First-principles data

Task: estimate the r2SCAN and r2SCAN+rVV10 result for tetragonal bismuth oxide iodide.
Answer: electronic permittivity 6.98, ionic permittivity 47.8, refractive index 2.64, birefringence 0.443, reflectance below the gap 0.203 and electronic polarisability 11.7 Å³ per formula unit

Task: estimate the HSE result for perovskite barium zirconium sulfide.
Answer: electronic permittivity 7.56, refractive index 2.75, birefringence 0.020, reflectance below the gap 0.218 and electronic polarisability 20.4 Å³ per formula unit

Q: What does HSE give for CaMnP4O12 [C2/c]?
A: The electronic permittivity is 2.44, the refractive index is 1.56, the birefringence is 0.024, the reflectance below the gap is 0.048 and the electronic polarisability is 18.7 Å³ per formula unit.

Q: What does r²SCAN give for cubic Co4SnSe8 [#216]?
A: The electronic permittivity is 17.8, the ionic permittivity is 0.57, the refractive index is 4.22, the birefringence is 0.000, the reflectance below the gap is 0.381 and the electronic polarisability is 55.1 Å³ per formula unit.